{"compound": "O vacancy plus H close to the interface between SiO2 and a polar face of GaN", "system": "5.8 Å deep in a-SiO2 on Ga-face GaN (0001), interface 1", "method": "TASK", "remark": "one site in one model; the passivant doesn't stay bonded at the defect; the defect moves or rebonds away from this site; the same calculation in HSE06 missed its lab check", "thermodynamic charge-state transition energy (+3/+1) from the valence band top of GaN [eV]": 1.44}
{"compound": "O vacancy close to the GaN(0001)/Al2O3 interface", "system": "4.8 Å deep in a-Al2O3 on Ga-face GaN (0001), interface 1", "method": "r2SCAN", "remark": "one site in one model; a metastable level in HSE06; a lower state of another sort isn't counted; a lower structure may be missing; the same calculation in HSE06 missed its lab check", "thermodynamic charge-state transition energy (+2/+1) from the valence band top of GaN [eV]": 1.82}
{"compound": "near-interface Ga vacancy, Al2SiO5 on (0001) GaN", "system": "4.1 Å into the GaN from interface 2 (N-face (000-1) GaN against Al2SiO5), site bonded to 4 N", "method": "HISS", "remark": "one site in one model; the defect moves or rebonds away from this site; includes a wider rearrangement of the stack; not converged with the cell's size; an unsure charge correction; the same calculation in HSE06 missed its lab check", "thermodynamic charge-state transition energy (+4/+3) from the valence band top of GaN [eV]": 1.11}
{"compound": "C on Ga's site with added H near the interface of Si3N4 on the polar faces of GaN", "system": "at a depth of 0.5 Å in GaN, measured from interface 1 between its Ga face (0001) and Si3N4", "method": "HSE06", "remark": "one site in one model; includes a wider rearrangement of the stack; this method missed its lab check", "thermodynamic charge-state transition energy (+2/0) from the valence band top of GaN [eV]": 2.28}